Simulation summary

Calculations on the etch step (*O)2SiF2 + HF(g) + NH3(g) → (*O)SiF3 + *OH + NH3(g) (HF breaking the Si-O back bond, with NH3 as the proton's relay; once the site has reacted with 1 HF) on (101) face of α-cristobalite SiO₂ carrying 4.9 NH₂ per nm² (A_cell = 1.63 nm²) with r2SCAN+rVV10 (remark: this method missed its lab check on barriers; the products lie above the transition state; the saddle covers only part of the step; the surface is metastable, as it has a lower form) yield an activation barrier (from the adsorbed state) of 0.44 eV and a transition-state energy (relative to the separated reactants) of -0.86 eV.